Calculated properties

Calculations on the MnP-type NiSi (011) twin boundary with Zn in place of Ni (3.01 solute atoms per nm²) with PBEsol + Landauer transport (remark: the same calculation in r2SCAN missed its lab check on pure metals' clean boundaries; may not be converged) yield a solute contribution to the specific grain boundary resistance of 0.070 fΩ m², an ASR (area-specific resistance) of 1.85 fΩ m², a mean electron reflection probability of 51.3 % and an area-normalized Landauer conductance of 0.2775 ×10¹⁵ S/m². Calculations on a pair made of a Be-for-Ga substitution and a Be-for-Ga substitution (Be_Ga–Be_Ga) in wurtzite gallium nitride (charge -1, spin 1/2, about Cs symmetry, nucleus: Ga with 4 N at 1.93 to 1.98 Å, 2.88 Å from the atom with the most spin) with HSE06 (remark: the isotropic part lacks core polarization) yield a ⁶⁹Ga isotropic hyperfine coupling of -7.78 MHz and an anisotropic part (A∥ − a_iso)/2 of the ⁶⁹Ga hyperfine interaction of 0.27 MHz. With r²SCAN+rVV10, we obtain for an adatom of In on free-standing monolayer 1T-SnSe2 (remark: depends on the cell's size; not checked against measurements) a neutral-state formation energy with the In chemical potential set to elemental solid In of 0.03 eV. With r²SCAN+rVV10, we obtain for the band of the rock of CH3 bonded to Pt (6 modes per cell) at the reacting site after the step Pt(MeCp)Me3 → C9H15Pt* + H* (Pt(MeCp)Me3 dissociates at a C-H bond of the ring's methyl) on Ru(0001), with a quarter layer of O in hcp hollows (2×2) (1.0 nm² cell) (remark: not checked against measurements; the product may have lower forms) an infrared intensity I⊥ (per cell, field perpendicular to the surface plane) of 10 km/mol.